DFT results

Q: What does r2SCAN on HSE06 geometries give for a defect pair of a vacancy on the nitrogen sublattice and a substitutional scandium impurity at the aluminum site in wurtzite AlN (-1 charge state, spin-1, near-Cs symmetry)?
A: The N↑ − N↓ summed over all Al atoms is 0.90 electrons, the N↑ − N↓ summed over all N atoms is 0.44 electrons and the N↑ − N↓ summed over all Sc atoms is 0.66 electrons.

Q: What does HSE06 hybrid DFT give for a substitutional manganese impurity at the aluminum site in alpha-Al2O3 (R-3c, No. 167) (-1 charge state, S = 5/2, symmetry close to C3)?
A: The N↑ − N↓ summed over all Al atoms is 0.03 electrons, the N↑ − N↓ summed over all Mn atoms is 4.57 electrons and the N↑ − N↓ summed over all O atoms is 0.40 electrons.

Task: estimate the r2SCAN on HSE06 geometries result for a defect pair of a substitutional aluminum impurity at the hafnium site and a substitutional aluminum impurity at the hafnium site in monoclinic HfO2 (P21/c, No. 14) (-1 charge state, S = 1/2, symmetry close to C1) (remark: this charge is never the stable one).
Answer: N↑ − N↓ summed over all Al atoms -0.01 electrons, N↑ − N↓ summed over all Hf atoms -0.01 electrons and N↑ − N↓ summed over all O atoms 1.02 electrons

Q: What does PBEsol on HSE06 geometries give for Al on Hf's site next to interstitial H in HfZrO4 (Pc) (polar orthorhombic phase, Hf and Zr in alternate (001) planes, charge +1, spin 1/2, about C1 symmetry) (remark: a lower, rearranged state exists)?
A: The N↑ − N↓ summed over all Al atoms is 0.00 electrons, the N↑ − N↓ summed over all H atoms is 0.01 electrons, the N↑ − N↓ summed over all Hf atoms is -0.01 electrons, the N↑ − N↓ summed over all O atoms is 1.03 electrons and the N↑ − N↓ summed over all Zr atoms is -0.01 electrons.